DFT results

Compound & Symmetry & System & Method & Remark & Result \\
\hline
TMS-functionalized α-cristobalite SiO$_{2}$(101) with 2.4 O-TMS and 2.4 OH per nm² & - & O atom (in O4Ru; bonded to Ru; accepting an H bond from O; one of 2 alike) of reacted RuO4 (turned into CH3O4Ru (with CH3 from the slab, on Si)), coverage 0.61 per nm² & r2SCAN on r2SCAN+rVV10 geometries & one of several forms of this termination; other products may be lower; less sure, as electrons probably drifted into a level that the hole pulls down & q$_{Bader}$(O) with the core hole (hole charge included) -0.51 e; number of electrons gained by the adsorbate on core-hole formation from Bader analysis, which overestimates the charge transfer 0.47 \\
Ni$_{2}$Al$_{3}$ & P-3m1 & substitutional Ni on the Al sublattice paired with a single Al vacancy & GGA-PBEsol & the same calculation in r2SCAN missed its lab check on diffusion in compounds; its lowest form is Ni vacancy plus 2 × Ni on Al's site & effective E$_{f}$ of the defect in stoichiometric material at 300 °C 5.02 eV \\
zero-bias junction of FE Hf$_{0.5}$Zr$_{0.5}$O$_{2}$(001) (Pca2_1) with Nb-terminated NbN(111) on both sides & - & 8 cation planes thick, ordered alloy, rock-salt NbN strained to fit the film, abrupt single-domain model, polarization counted from cubic fluorite, planes counted from the interface that the polarization points away from & r2SCAN+rVV10 & not checked against measurements; an electrode reconstructed & mean Bader charge per cation in cation plane 7 2.64 e; mean Bader charge per cation in cation plane 8 2.13 e \\
initially bare amorphous-phase InGaZnO$_{4}$ with 0.9 × 10¹⁴ S atoms/cm² incorporated in place of O & - & reaction O(surface) + H2S(g) → S(surface) + H2O(g), 1.16 nm² cell & RPBE//r2SCAN+rVV10 & not checked against measurements; one patch of a glass that a learned potential made & ΔE$_{r}$ averaged over coverage from 0 to this value -1.37 eV \\
substitution equilibrium [Mo(H$_{2}$O)$_{6}$]³⁺ + Cl⁻ ⇄ [MoCl(H$_{2}$O)$_{5}$]²⁺ + H$_{2}$O in aqueous medium & - & - & LC-ωPBE-D3(BJ)/SMD//B3LYP-D4 with no outer waters & the same calculation in ωB97M-V/SMD missed its lab check; the method's mean absolute error on like measurements is 8.8 log units & log10 of the stability constant at 25 °C 12.0 \\
the reaction SiN(CH3)2* → N(CH3)2* + Si* on Mo(110) & - & - & rev-vdW-DF2 & this method missed its lab check & activation barrier relative to the adsorbed reactant 0.52 eV \\
c-BN & - & boron–nitrogen divacancy, charge +2, spin 1, about C3v symmetry, nucleus: B with 4 N at 1.53 to 1.58 Å, 1.53 Å from the atom with the most spin, mean of 3 alike & DD-PBE0 on HSE06 geometries & - & isotropic hyperfine parameter a for ¹¹B -8.02 MHz; axial part b of the boron-11 hyperfine tensor (where A∥ = a + 2b) 1.11 MHz; integrated spin magnetization in the atom's Voronoi volume -0.007 electrons \\
beta-Ga$_{2}$O$_{3}$ & C2/m & arsenic dopant on an oxygen site, on the O site with 4 Ga neighbours at a mean 2.01 Å, net spin 0 μB at charge +5 and 1 μB at charge +4 & r²SCAN & it has rearranged away from the named sites; the same atoms are lower as another defect; one charge is never the lowest (negative U); an unsure charge correction; from an extrapolated curve; such values missed their lab check & Franck–Condon shift d$_{FC}$ in charge state +4, from the geometry of charge state +5 1.58 eV; Huang–Rhys factor in charge state +4, starting from the geometry of charge state +5 48 \\
amorphous multicomponent oxide with In, Ga and Zn cations in a mole ratio of 4:1:1 & - & O atom (neighbours In at 2.05 Å (which has 5 O), In at 2.07 Å (5 O), In at 2.14 Å (4 O); 2.44 Å from the defect) at an O vacancy (charge 0; the missing O was bonded to 4 In; nearest metals In at 1.6 Å, In at 2.0 Å, In at 2.2 Å, In at 2.6 Å and Ga at 3.7 Å) & LAK ΔSCF on r2SCAN geometries & not checked against measurements; a learned potential made the glass; it may ionize in a larger cell & ΔBE(O 1s) relative to the O mean in the defect-free film -0.41 eV \\
F⁻ production by DEA to gas-phase InFI with InI as the neutral fragment & - & - & PBE0-D3(BJ)//ωB97X-D3(BJ) & not checked against measurements & 0 K thermochemical threshold energy -0.38 eV \\
C occupying one O site in a stack of orthorhombic-phase Hf$_{0.5}$Zr$_{0.5}$O$_{2}$ between (111)-oriented TiN electrodes & - & 1.4 Å from the electrode's outer plane at interface 1, at a site bonded to 3 Ti + 1 Zr, 6.3×10¹³ per cm² & HSE & one site in one model; the defect moves or rebonds away from this site; run without spin; not checked against measurements & defect formation energy at the Fermi energy of the electrode relative to graphite and O$_{2}$ molecules 3.50 eV \\
single sulfur atom on a perfect, unsupported monolayer of hexagonal BN & - & - & rev-vdW-DF2 on r2SCAN+rVV10 geometries & r2SCAN+rVV10 missed the one such barrier measured; bonds of the sheet break open; partly strain, at r2SCAN+rVV10's lattice constant & E(TS) − E(sheet) − E(free atom) for passage through the sheet 5.29 eV \\